According to HISS, an O vacancy with added 2 F near the interface of SiO2 on the polar faces of GaN (amorphous SiO2 on GaN(0001) (Ga face), interface no. 1, 0.7 Å from the interface into the SiO2) (remark: one site in one model; shallow levels aren't counted) has a stable charge state q for E_F anywhere in the GaN band gap of 0.00 e.

At the HSE06 level, an N vacancy with added 2 F near the interface of Al2O3 on GaN(0001) (1.5 Å deep in GaN, interface 1, Ga-face (0001) GaN/Al2O3) (remark: one site in one model; shallow levels aren't counted) shows a stable charge state q for E_F anywhere in the GaN band gap of 1 e.

At the HSE06 level, an N dangling bond (backed by three Ga) with added H near the interface of Al2SiO5 on GaN(0001) (1.2 Å deep in GaN, interface 2, N-face (000-1) GaN/Al2SiO5) (remark: one site in one model; shallow levels aren't counted; a lower structure may be missing) shows a stable charge state q for E_F anywhere in the GaN band gap of 0.00 e.